First-principles data

r2SCAN+rVV10 gives BaAgTe2 (P4/nmm) a theoretical band gap of 0.00 eV.
DFT-HSE06 gives Ba2RhIrO6 (C2/m) a theoretical band gap of 0.81 eV.
DFT-HSE06 gives KTiVCl6 (C2/c) a theoretical band gap of 2.31 eV.
DFT-r2SCAN gives Al6Ni5Zn (Cmmm) a theoretical band gap of 0.00 eV.
DFT-r2SCAN predicts that Bi2O7Ti2 (Ima2) has a theoretical band gap of 2.95 eV. Experiment gives Bi2O7Ti2 (Fd-3m) a band gap of 3.0 eV.
DFT-HSE06 gives Ir4RhV (Cmmm) a theoretical band gap of 0.00 eV.
DFT-HSE06 gives CdK4O12Pu3 (Im-3m) a theoretical band gap of 2.08 eV.
DFT-HSE06 predicts that BaGeS3 (P2_1/c) has a theoretical band gap of 3.46 eV.